First-principles data

Compound  Space group  Case  Method  Result
SnKFI2  P2_1/m  freestanding sheet, 1L  LDA  E_vac − E_CBM 3.03 eV
Al6Ni5Pt  Cmmm  -  MS-PBEl  D(E) averaged from about 0.4 eV below to about 0.4 eV above EF 0.425 states/eV per atom